r2SCAN meta-GGA predicts that La,F-codoped monoclinic HfO2 (P21/c) with La on 12.5% of cation sites and F on 6.25% of anion sites (cell and ions relaxed to zero stress, single Hf28La4O60F4 SQS cell) (remark: not checked against measurements) has a shortest lattice parameter of the pseudocubic cell of 5.224 Å, a second-longest pseudocubic lattice parameter of 5.227 Å and a longest edge of the pseudocubic cell of 5.389 Å.
r²SCAN+rVV10 gives tetragonal (P42/nmc) Hf0.5Zr0.5O2 with Al on 6.25% of the cation sites, Y on 6.25% of the cation sites and compensating vacancies on 3.12% of the O sites (stress-free, one quasi-random Hf14Zr14Al2Y2O62 cell) (remark: not checked against measurements; the tetragonal cell is distorted, and is tetragonal only on average) a shortest lattice parameter of the pseudocubic cell of 5.091 Å, a second-longest pseudocubic lattice parameter of 5.098 Å and a longest edge of the pseudocubic cell of 5.146 Å.
r2SCAN meta-GGA predicts that O-deficient, Dy-doped monoclinic Hf0.5Zr0.5O2 (P21/c), 6.25% of cation sites holding Dy and 1.56% of O sites empty for charge neutrality (cell and ions relaxed to zero stress, single Hf15Zr15Dy2O63 SQS cell) (remark: not checked against measurements) has a shortest lattice parameter of the pseudocubic cell of 5.169 Å, a second-longest pseudocubic lattice parameter of 5.211 Å and a longest edge of the pseudocubic cell of 5.338 Å.
r2SCAN meta-GGA gives a Pbcn-phase HfO2 supercell with 12.5 Al and 6.25 Ti substituents per 100 cation sites and 3.12 charge-compensating vacancies per 100 O sites (cell and ions relaxed to zero stress, single Hf26Al4Ti2O62 SQS cell) (remark: not checked against measurements) a shortest lattice parameter of the pseudocubic cell of 4.845 Å, a second-longest pseudocubic lattice parameter of 5.156 Å and a longest edge of the pseudocubic cell of 5.650 Å.